| Formula | Symmetry | System | Theory | E(ε) − E(0) [meV atom⁻¹] | σ (uniaxial, tension positive) [GPa] |
|---|---|---|---|---|---|
| ordered Cd0.5Zn0.5S | P3m1, trigonal | uniaxial [0001] strain of -3.6% | PBE | 8.648 | -3.181 |
| AlSc3O6 | Cm, monoclinic | uniaxially strained by +1.6% along [010], zero transverse strain | PET-OMAD-S (machine-learned potential) | 2.833 | 5.000 |